We ran PET-MAD-S 1.6 (machine-learned potential) on Cd5SSe2Te2 in R3m, No. 160 and found that its lowest optical phonon frequency at Γ (imaginary shown as negative) is 23.91 1/cm.

When GaAlS3 in C2/m, No. 12 is calculated with DFT-PBE, the lowest optical phonon frequency at Γ (imaginary shown as negative) is -52.97 1/cm.

When NaScHgCd in P4mm, No. 99 is calculated with PET-OMat-S (machine-learned potential), the lowest optical phonon frequency at Γ (imaginary shown as negative) is 65.76 1/cm.

When Hg2SSe in P3m1 is calculated with SevenNet-l3i5 (machine-learned potential), the lowest optical phonon frequency at Γ (imaginary shown as negative) is 22.11 1/cm.

When InGaS2 in R3m, No. 160 is calculated with PBE+D3(BJ), the lowest optical phonon frequency at Γ (imaginary shown as negative) is 56.22 1/cm.

We ran PET-MAD-S 1.6+D3(BJ) (machine-learned potential) on Al2CS in P3m1 and found that its lowest optical phonon frequency at Γ (imaginary shown as negative) is 152.9 1/cm.

We ran PBE+D3(BJ) on PbFCl-type SrFI and found that its lowest optical phonon frequency at Γ (imaginary shown as negative) is 61.58 1/cm.

When In2SeS in Pmn21, No. 31 is calculated with DFT-PBE, the lowest optical phonon frequency at Γ (imaginary shown as negative) is 35.26 1/cm.

When VSnH in P-6m2, No. 187 is calculated with DFT-PBEsol, the lowest optical phonon frequency at Γ (imaginary shown as negative) is 192.5 1/cm.

We ran SevenNet-l3i5 (machine-learned potential) on Ti2NbCN2 in Immm, No. 71 and found that its lowest optical phonon frequency at Γ (imaginary shown as negative) is 110.7 1/cm.

We ran PET-OMat-S (machine-learned potential) on KCoMnAs2 in I-4m2, No. 119 and found that its lowest optical phonon frequency at Γ (imaginary shown as negative) is 98.56 1/cm.

When Ta2TiVC4 in C2/m, No. 12 is calculated with PET-OMAD-S (machine-learned potential), the lowest optical phonon frequency at Γ (imaginary shown as negative) is 127.2 1/cm.

We ran PET-OMat-S (machine-learned potential) on VMnN in I41md, No. 109 and found that its lowest optical phonon frequency at Γ (imaginary shown as negative) is 135.3 1/cm.

When WMoS2Te2 in Cm, No. 8 is calculated with PET-MAD-S 1.6+D3(BJ) (machine-learned potential), the lowest optical phonon frequency at Γ (imaginary shown as negative) is 88.46 1/cm.

We ran MACE-MPA-0 (machine-learned potential) on ZrWC2 in P-6m2, No. 187 and found that its lowest optical phonon frequency at Γ (imaginary shown as negative) is 136.8 1/cm.

We ran Stillinger-Weber (force field) on CdHgZn3S5 in R3m, No. 160 and found that its lowest optical phonon frequency at Γ (imaginary shown as negative) is 39.02 1/cm.

We ran DFT-PBEsol on CoCu3 in R-3m and found that its lowest optical phonon frequency at Γ (imaginary shown as negative) is 88.84 1/cm.

When TiNbC in P3m1 is calculated with DFT-PBEsol, the lowest optical phonon frequency at Γ (imaginary shown as negative) is 189.7 1/cm.

We ran DFT-PBE on Ga3Al2PAs4 in R3m, No. 160 and found that its lowest optical phonon frequency at Γ (imaginary shown as negative) is 45.52 1/cm.

We ran PET-MAD-S 1.6 (machine-learned potential) on Li2CuAlAs2 in R3m, No. 160 and found that its lowest optical phonon frequency at Γ (imaginary shown as negative) is 76.27 1/cm.

We ran DFT (LDA) on Fe2CoNi in P4/mmm, No. 123 and found that its lowest optical phonon frequency at Γ (imaginary shown as negative) is 199.1 1/cm.

We ran MACE-MPA-0 (machine-learned potential) on Ti2RuAl in P4/mmm, No. 123 and found that its lowest optical phonon frequency at Γ (imaginary shown as negative) is 121.7 1/cm.

When NaLi6Sc in R-3m is calculated with PET-OMat-S (machine-learned potential), the lowest optical phonon frequency at Γ (imaginary shown as negative) is 76.16 1/cm.

When Al3AsSb2 in Imm2, No. 44 is calculated with DFT (LDA), the lowest optical phonon frequency at Γ (imaginary shown as negative) is 63.47 1/cm.